According to OFR2, Si_O (3-fold site) in orthorhombic calcium zirconate (Pnma) (site fraction 1/24) has a total spin magnetic moment of the cell of 2 Bohr magnetons and a largest local spin magnetic moment μ_spin of 0.478 Bohr magnetons.
At the optB88-vdW level, Nb_Ti in ilmenite nickel titanate (site fraction 1/8) (remark: not the ground state) shows a total spin magnetic moment of the cell of 15 Bohr magnetons and a largest local spin magnetic moment μ_spin of 1.474 Bohr magnetons.